Computed values

clean rutile GeO$_{2}$(110), ordered monolayer of the carboxylic acid C5H10O2 (R-COOH → RCOO* + H*, R = butyl, H* on a surface anion), 4.2 molecules per nm², 3 per cell by rev-vdW-DF2 (remark: not checked against measurements; sensitive to the slab's thickness; protons moved, so the layer isn't quite the equation's product) → energy of reaction per attached molecule starting from the unfunctionalised substrate and the gas (negative if downhill) -2.02 eV, reaction energy per unit area relative to the uncoated surface and gas-phase molecules (negative = favorable) -8.5 eV/nm²
bare GaN(10-10) surface, surface Ga atom (bonded to 3 N, and to I of the adsorbate; 0.1 Å below the adsorbate-free surface's top heavy atom) beside reacted SiH2I2 (split into H2ISi (on Ga and N) and I (on Ga)), coverage 1.01 per nm² by PBEsol ΔSCF on r2SCAN+rVV10 geometries (remark: its lab check passed, but had no case like this; its calibration, in a metal, may not carry over; other products may be lower) → Ga 2p3/2 binding energy (referenced to the vacuum level of the adsorbate-free surface, calibrated to one measured line) 1121.76 eV
dissociation of adsorbed AlH(dmap) into adsorbed AlH and adsorbed dmap on Ni(111), dmap: 1-dimethylamino-2-propoxide by harmonic transition-state theory on RPBE//rev-vdW-DF2 (remark: DFT didn't follow the whole path) → log10 of the forward rate constant in s⁻¹ at 200 °C 10.4, log10 of the forward rate constant in s⁻¹ at 300 °C 10.9, log10 of the forward rate constant in s⁻¹ at 400 °C 11.2, log10(k$_{rev}$/s⁻¹) at 300 °C, per site at unit coverages 10.3
amorphous In-Ga-Zn oxide (In:Ga:Zn = 4:1:1), O atom (neighbours Ga at 1.90 Å (which has 5 O), Zn at 2.05 Å (4 O), Zn at 2.06 Å (4 O), In at 2.16 Å (7 O)), defect-free, quenched sample 6, 1 eV broadening, energy scale calibrated to ZnO's measured peak by r2SCAN with a full core hole (remark: such values missed their lab check; a learned potential made the glass) → location of the 5th of 5 maxima in the O K-edge absorption cross-section 544.7 eV